We ran r²SCAN on Au1 Cs2 I1 (space group Fm-3m) (gap: G0W0, wavelength: 589, thickness: 500) and found that its computed E_P at the smallest direct gap is 3.88 eV.